Computed values

- C11H8N4O7 (P-1, No. 2): r2SCAN + SOC valence-band spin splitting 0.00 meV, VB spin-splitting coefficient α 0.00 eV Å, spin splitting ΔCB 0.00 meV, k-linear conduction-band spin-splitting coefficient 0.00 eV Å